{"formula": "C₂₀H₁₄OS", "sg": "P2₁/m", "xc": "r²SCAN+rVV10", "electron effective mass m* [m0]": 11.00}